Within DFT (r2SCAN), Co3Pt12Cu [P4/mmm] is found to have a states at Fermi level with spin-orbit coupling of 0.85 per eV per atom and a cohesive energy with spin-orbit coupling of 5.09 eV/atom.
Within DFT (r2SCAN), La2Pt3AuSn4 [P-4m2] is found to have a states at Fermi level with spin-orbit coupling of 0.41 per eV per atom.
Within DFT (r2SCAN), Mg5Pt6Cu [Immm] is found to have a states at Fermi level with spin-orbit coupling of 0.27 per eV per atom and a cohesive energy with spin-orbit coupling of 4.37 eV/atom.
CaPdAu6 [P4/mmm] was studied in DFT (r2SCAN), where its states at Fermi level with spin-orbit coupling equals 0.36 per eV per atom.